Simulation summary

Crystal; Symmetry; System; Method; Remark; Result
a free-standing (100) film of 6 cation layers cut from β (C2/m) Ga2O3; -; indexed on a 12.2 × 3.0 × 5.8 Å cell, 2×1 cell, with 5 H2O taken up on each face per 35 Å² cell; r2SCAN+rVV10; "not checked against measurements; some molecules are loosely bound and turn easily; sensitive to the arrangement of H"; "mean Bader charge of H2O bound to no cations (at the face with the higher vacuum level) 0.00 e; average bond length d of H2O with 1 cation neighbor on the higher-vacuum-level side 2.04 angstrom; ⟨q_Bader⟩ for H2O coordinated by 1 cation on the higher-E_vac surface 0.01 e"
Ni at the Ru(0001)/TiN(111) coincidence interface with N-terminated TiN; -; one solute atom per 1.01 nm², matched at 16:13 surface cells, rotated by 13.9°, TiN strained by 0.3% and 0.3%; RPBE; "the same calculation in r2SCAN missed its lab check; an idealized interface, with no sites tried inside the TiN"; ΔW_sep per solute atom (Rice-Wang), solute on the TiN fracture surface, negative for embrittlement 0.26 eV
Al3Hf; I4/mmm; vacancy-mediated Hf self-diffusion jump, 3.92 Å jump with fractional vector 0, -1, 0, D022 structure; PBEsol + a wind-force scattering model; "the same calculation in r2SCAN missed its lab check; may depend on the cell's size; another atom leaves its site on the way; its sign is often wrong in transition metals"; wind effective valence times resistivity, K, with the current parallel to the atomic jump (negative sign for a wind force along the electron flow) -371 μΩ·cm
clean Ge(111)-2×2 with adatoms; -; "reaction PH2C(CH3)3(g) → PHC(CH3)3* + H* (dissociative adsorption; PHC(CH3)3 goes to the Ge rest atom and H to the Ge adatom) at an adatom and the nearest rest atom (bare Ge and bare Ge), 1.66 nm² cell"; r2SCAN+rVV10; this method missed its lab check on barriers; "activation energy from the adsorbed state 0.46 eV; transition-state energy relative to the separated reactants -0.37 eV; reverse activation energy 0.70 eV; effective energy barrier (largest climb from any state to any later state on the path) 0.46 eV"
β-Si3N4(0001) with a NH2 coverage of 6.0 nm⁻² and a NH coverage of 6.0 nm⁻²; -; "etch step (*N)SiF3 + HF(g) → *NH + SiF4(g) (HF breaking the last Si-N back bond; once the site has reacted with 2 HF; the site also has a dative bond), 1.50 nm² cell"; r2SCAN+rVV10; "this method missed its lab check on barriers; a higher saddle may lie on the way; other bonds change too; the by-product is still bonded; the reference surface relaxed to a lower form; the saddle covers only a later part of the step; the saddle covers only part of the step"; reverse activation barrier relative to the adsorbed products 1.52 eV
vacuum-separated Hf0.5Zr0.5O2 (011) slab containing 8 cation planes and constructed from the nonpolar orthorhombic structure (space group Pbcn); -; indexed on a 4.9 × 5.7 × 5.2 Å cell, Hf and Zr in alternate planes, with 2 H2O taken up on each face per 38 Å² cell; r2SCAN+rVV10; "not checked against measurements; it may have no barrier to the lower form; sensitive to the arrangement of H; only metastable"; "eff. coordination no., cation layer 1 from the higher-vacuum-level side 5.2; eff. coordination no., cation layer 2 from the higher-vacuum-level side 5.8; eff. coordination no., cation layer 3 from the higher-vacuum-level side 5.8; eff. coordination no., cation layer 4 from the higher-vacuum-level side 5.8; eff. coordination no., cation layer 5 from the higher-vacuum-level side 5.8; eff. coordination no., cation layer 6 from the higher-vacuum-level side 5.8"
aluminum antimonide (AlSb); F-43m; substitutional S on the Sb site at the Sb-core 30° Shockley partial, Burgers vector 1/6⟨112⟩, line along ⟨110⟩, glide plane (111), core structure: glide set, with its core atoms paired along the line, one defect per 17.5 Å of line; HSE06 on r2SCAN geometries; not checked against measurements; "lowest-formation-energy charge state in the dislocation core, EF at midgap -1 e; thermodynamically stable defect charge state in bulk, midgap Fermi level 1 e; (+1/-1) transition level above the bulk valence band maximum for the defect in bulk material 1.42 eV"
amorphous In-Zn oxide (In:Zn = 1:3); -; "In atom (bonded to 6 O; to 5 O without the defect; 2.43 Å from the defect) at an O vacancy (charge +2; the missing O was bonded to 2 In and 1 Zn; nearest metals In at 2.4 Å, In at 2.4 Å, Zn at 2.7 Å, Zn at 3.0 Å and Zn at 3.4 Å)"; r2SCAN meta-GGA; "such values missed their lab check, which had only other elements; a learned potential made the glass"; "C_Q (e²qQ/h) of ¹¹⁵In 217 MHz; ηQ 0.87"
nickel monoaluminide (NiAl); Pm-3m; Cl adatom on the (110) surface, unreconstructed, with the step along [1-11], on the vicinal (5 4 -1) surface with terraces 10.5 Å wide, one Cl per 9.9 Å of step, with Cl at the step, bonded to 1 Al of the step's edge and 1 Ni of the step's edge; DFT (PBEsol); -; "height relative to the unrelaxed step edge, lesser of its 2 distinct values 1.58 angstrom; height above the unrelaxed step edge, the higher of its 2 distinct values 1.61 angstrom; offset beyond the unrelaxed step edge, measured toward the lower terrace, lesser of 2 distinct values 0.69 angstrom; offset beyond the unrelaxed step edge, measured toward the lower terrace, greater of 2 distinct values 0.78 angstrom; distance from chlorine to the closest aluminum atom (lesser of 2 distinct values) 2.23 angstrom; distance from chlorine to the closest aluminum atom (greater of 2 distinct values) 2.24 angstrom"
AlN:Si (P6₃mc) with [Si] = 6.7×10²⁰ cm⁻³ (1.39% of Al sites); -; periodic array of neutral dopants, at the undoped r2SCAN lattice, site symmetry m, no spin-orbit coupling; LAK on r2SCAN geometries; "not checked against measurements; another form is close in energy, and other methods may prefer it"; "Si character of the CBM 1.6 %; minority-spin CBM minus majority-spin CBM -0.060 eV"
reaction of GeCl4 with PH3 to form GeCl3PH2 and HCl in the gas phase; -; -; transition-state theory with Eckart tunneling on CCSD(T)//ωB97X-D3(BJ); "the same calculation in ωB97M-V missed its lab check on rates; its basis overbinds saddles with such heavy atoms, so the barrier is probably too low"; "log₁₀[k∞(100 °C)/(cm³ molec⁻¹ s⁻¹)] -34.6; log₁₀[k∞(200 °C)/(cm³ molec⁻¹ s⁻¹)] -30.0; log₁₀[k∞(300 °C)/(cm³ molec⁻¹ s⁻¹)] -27.0; log₁₀[k∞(400 °C)/(cm³ molec⁻¹ s⁻¹)] -24.8"
cubic diamond (carbon); -; complex formed by substitutional Sn and a vacancy, charge +1, spin 1/2, about C2h symmetry, nucleus: Sn with 6 C at 2.09 to 2.10 Å, part of the defect, 2.09 Å from the atom with the most spin; DD-PBE0 on HSE06 geometries; the isotropic part lacks core polarization; "¹¹⁹Sn isotropic hyperfine parameter 976 MHz; anisotropic ¹¹⁹Sn hyperfine coupling constant b (A∥ = a + 2b) -17.4 MHz"